Calculated properties

transition-state theory on rev-vdW-DF2//r2SCAN+rVV10 (no better than guessing on published processes) predicts that the initial uptake of tricarbonyl(cycloheptatriene)molybdenum after the inhibitor (dimethylamino)trimethylsilane (100 Pa; a full layer wherever it stays) on bare W(110) versus amorphous Si₃N₄ with 4.3 NH₂ and 4.3 NH per nm² (precursor supplied at 10 Pa) (remark: this method missed its lab check on sticking probabilities; first steps on ideal surfaces, not a film's selectivity; one patch of a glass that a learned potential made; the slab has a lower form; this approach missed its lab check on selectivity; uptake on W(110) is rough) has a log10 of the uptake selectivity for W(110) over Si₃N₄ (ratio of rates) at 150 °C of -2.7, a log10 of the uptake selectivity for W(110) over Si₃N₄ (ratio of rates) at 250 °C of -2.8 and a log10 of the uptake selectivity for W(110) over Si₃N₄ (ratio of rates) at 350 °C of -2.8.